Simulation summary

| crystal | symmetry | system | method | remark | result |
|---|---|---|---|---|---|
| monoclinic HfO2 | P2_1/c, #14 | yttrium–zirconium defect pair (Y_Hf–Zr_Hf), charge +1, spin 1, about C1 symmetry, nucleus: O with 3 Hf at 2.06 to 2.16 Å, 2.6 Å from the atom with the most spin | PBEsol on HSE06 geometries | - | Fermi contact hyperfine coupling a_iso of ¹⁷O -5.58 MHz; axial component of the ¹⁷O hyperfine tensor, (A∥ − A_iso)/2 -9.53 MHz; ¹⁷O nuclear quadrupole coupling e²Qq/h -1.71 MHz; net spin within the atom's Voronoi cell 0.123 electrons |
| corundum (Al2O3) | - | germanium–zinc defect pair (Ge_Al–Zn_Al), charge -1, spin 1/2, about C3 symmetry, nucleus: O with 4 Al at 1.83 to 2.00 Å, 4.24 Å from the atom with the most spin, mean of 3 alike | PBEsol on HSE06 geometries | this charge is never the stable one | Fermi contact hyperfine coupling a_iso of ¹⁷O -7.94 MHz; axial component of the ¹⁷O hyperfine tensor, (A∥ − A_iso)/2 -0.86 MHz; ¹⁷O nuclear quadrupole coupling e²Qq/h 2.04 MHz; net spin within the atom's Voronoi cell 0.006 electrons |
| monoclinic ZrO2 | - | carbon–scandium defect pair (C_O–Sc_Zr), charge +1, spin 1, on the O site with 3 Zr at a mean 2.09 Å, about C1 symmetry, nucleus: O with 1 Sc at 2.19 Å and 3 Zr at 2.19 to 2.24 Å, 2.68 Å from the atom with the most spin | HSE06 | - | Fermi contact hyperfine coupling a_iso of ¹⁷O -8.09 MHz; axial component of the ¹⁷O hyperfine tensor, (A∥ − A_iso)/2 -2.44 MHz; ¹⁷O nuclear quadrupole coupling e²Qq/h -0.67 MHz; electric field gradient asymmetry parameter 0.89; net spin within the atom's Voronoi cell 0.040 electrons; s-projected spin magnetization within the atom's PAW sphere 0.002 electrons |